Computed values

* InGaAlSbP4 [Pm]: PET-OMat-S (machine-learned potential) (remark: doubtful: the cell and its end members may not have kept one structure) energy of mixing from InGaAl2P4 and InGaSb2P4 in the Amm2 structure 61.35 meV/atom